crystal	symmetry	theory	bulk modulus B [GPa]
Ta4Co5Sb5	I-4	r2SCAN meta-GGA	160